Simulation summary

compound; space group; case; observed; theory; remark; result
Nb2BAs; P6_3/mmc, No. 194; -; -; r²SCAN; -; "unit-cell parameter a 3.385 angstrom; c 12.01 angstrom; theoretical density 7.565 g/cm3; average nearest-neighbor distance ⟨dNN⟩ 2.386 angstrom; separation of the closest pair of atoms 2.297 angstrom"
cadmium metasilicate (CdSiO3); R-3, No. 148; -; CdSiO3 (monoclinic, P21/c): formation enthalpy = -1189 kJ/mol (298 K); HSE; -; formation energy per atom -2.1 eV atom⁻¹
lithium rhodium sulfide LiRhS2; P-3m1, No. 164; (10-10) slab, 12.4 Å thick film; -; GGA-PBEsol; -; specific surface energy 1.0 J/m²
In6NPAs4; Pm, No. 6; point defect As_{i}×, 24-site supercell; -; r²SCAN; -; max. displacement of host atoms 1.014 angstrom
intermetallic Ag2Zn2Sn; P4/mbm, No. 127; (100) slab, 7.8 Å thick film; -; r²SCAN; -; E_vac − EF 4.3 eV
intermetallic MgScPt; Pnma, No. 62; (001) slab, 8.3 Å thick film; -; DFT-LDA; doubtful: it includes the strain energy of another functional's geometry; specific surface energy 1.4 J/m²
indium aluminum phosphide InAlP2; Pm, No. 6; point defect Si_{P} (site 1 of 6), 1 of 12 replaced; -; PBEsol+D3; doubtful: it includes the strain energy of another functional's geometry; substitution energy 1.9 eV
titanium iron aluminum silicide Ti3FeAl3Si2; P31m, No. 157; point defect Ga_{Si}, 1 of 6 replaced; -; LAK; doubtful: it includes the strain energy of another functional's geometry; substitution energy 0.1 eV
intermetallic Ti6Ru7Al16; Fm-3m, No. 225; point defect Al_{Ti}×, 29-site supercell; -; GGA-PBEsol; -; electronic density of states near the Fermi level (within about 0.4 eV) 0.537 states/eV per atom
lithium mercury bromide Li2HgBr4; P-42m, No. 111; point defect Sb_{Hg}, 1 of 4 replaced; -; r²SCAN; -; substitution energy 1.8 eV
intermetallic MnIr5; Cmmm, No. 65; -; -; r²SCAN; -; net magnetic moment μ 0.3 μB per atom
BiSbSeTe2; Cm, No. 8; -; -; r2SCAN+D3(BJ); -; formation energy per atom -0.3 eV atom⁻¹
calcium aluminum silicide CaAlSi; I4_1md, No. 109; (110) slab, 13.4 Å thick film; -; rVV10; -; electronic density of states near the Fermi level (within about 0.2 eV) 0.383 states/eV per atom
intermetallic AuCu2In4; P-1, No. 2; -; -; MACE-MPA-0 (machine-learned potential); -; cell volume per atom 21 A^3/atom
rubidium sodium manganese fluoride Rb2NaMnF6; I4/mmm, No. 139; -; -; r2SCAN+rVV10; -; largest local spin magnetic moment μ_spin 3.429 μ_B
Si2PN; P2/m, No. 10; -; -; r²SCAN; -; "median optical transition energy 4.604 eV; mixing energy relative to SiN and SiP in the Pnnm structure 257.3 meV atom⁻¹"